## Ca2ScRuO6 (space group Fm-3m)
r2SCAN results
remark: not the ground state
net magnetic moment: 0.30 μB per atom